* ZnTe (F-43m) at a substitutional Cl doping level of 2.8×10²⁰ cm⁻³ (Te-site dopant fraction x = 1.56%), periodic dopant array, charge state q = 0, cell fixed to the undoped r2SCAN+rVV10 lattice, no SOC: r2SCAN (remark: the same calculation in HSE06 missed its lab check) Burstein–Moss shift of the undoped host at the same electron concentration in the rigid-band approximation 0.534 eV, optical effective mass m*_opt from rigidly filling the undoped host's conduction band with as many electrons 0.232 m0, unscreened plasma frequency ħω_p (rigid-band model of the undoped host, same electron density) 1.29 eV
* α-cristobalite SiO2(101) with 4.9 single silanols per nm², band of the antisymmetric deformation of CH3 bonded to Si (6 modes per cell) at the reacting site before the step O-SiMe3* + GaMe3 → O-GaMe2* + SiMe4 (earlier: SiMe3(NMe2) binds at O-H and loses NMe2 as HNMe2), 1.6 nm² cell: PBEsol (remark: not checked against measurements) infrared intensity per cell for polarization perpendicular to the surface 11 km/mol
* indium zinc oxide (amorphous, 2 In per 1 Zn), In atom (with a share of the trapped electrons; neighbours O at 2.06, 2.13, 2.19 and 2.28 Å; nearest metal In at 2.78 Å; 1.75 Å from the defect) at an O vacancy holding one H (charge -1; as H on metal; the missing O was bonded to 3 In; nearest metals In at 1.7 Å, In at 1.9 Å, In at 2.2 Å, In at 3.3 Å and In at 3.7 Å): HSE06 ΔSCF on r²SCAN geometries (remark: not checked against measurements; a learned potential made the glass; it may ionize in a larger cell; metals trap two of the electrons, and in HSE06 such forms are almost never as stable as charge +1; without the cell's charged background, about 0.2 eV higher per unit of positive charge) In 3d core-level shift (CLS) from the mean In binding energy in the pristine film -0.39 eV
* Ca,W-codoped polar orthorhombic ZrO₂ (Pca2₁) with 6.25% Ca and 6.25% W on the cation sites, all stresses relaxed to zero, one SQS model Zr₂₈Ca₂W₂O₆₄, homogeneous (not domain-wall) switching with polar and spacer layers swapped: PBEsol (remark: the same calculation in r2SCAN+rVV10 missed its lab check; real films switch at far lower fields) Ec,int from the path's maximum slope, forward direction 6.6 MV/cm, intrinsic coercive field from the maximum slope of the switching path, backward 9.1 MV/cm
* pristine Ru(0001), band of the skeletal bend at C bonded to O, two Ru and W (mixed with the skeletal bend at Ru bonded to C, O and 9 Ru; the 3rd highest in wavenumber of 3 such; one mode per cell) at the reacting site after the step W(CO)6 → W(CO)5* + CO*, 1.0 nm² per periodic cell: r²SCAN+rVV10 (remark: such values missed their lab check in r2SCAN+rVV10; the product may have lower forms) harmonic frequency 353 1/cm
* acetic acid adsorbed on bare amorphous HfO2, coverage 0.84 per nm², reacted: split into C2H3O2 (on Hf) and H (on O), 1 O-H bond opened: ωB97M-V//r²SCAN+rVV10 (remark: not checked against measurements; one small patch, and a learned potential made the glass; other products may be lower) E_ads for reactive adsorption from the gas phase (negative if exothermic) -2.72 eV
* OH adsorbate on the clean (110) face of rutile-structured GeO₂, 0.93 intact molecules per nm²: r²SCAN+rVV10 (remark: a self-trapped state could be lower; the gap nearly closes, so it's sensitive to the cell and method) minimum O-Ge distance between adsorbate O and surface Ge 1.79 Å, shortest hydrogen bond (O-H···O), adsorbate H to acceptor 2.19 Å, largest change in O-H bond length on adsorption -0.001 Å
* amorphous indium gallium zinc oxide with an atomic ratio of In:Ga:Zn = 2:3:1, Ga atom (bonded to 4 O; 3.64 Å from the defect) at interstitial H (charge +1; as a hydroxyl; nearest metals Ga at 2.5 Å, Ga at 2.6 Å, Ga at 2.6 Å, Zn at 2.7 Å and In at 2.8 Å): r2SCAN (remark: not checked against measurements; a learned potential made the glass; without the cell's charged background, about 0.2 eV higher per unit of positive charge; with the core hole its sign may differ) initial-state Ga 1s core-level shift (CLS) from the mean Ga binding energy in the defect-free film -0.18 eV, change in the atom's initial-state Ga 1s binding energy on introducing the defect -0.01 eV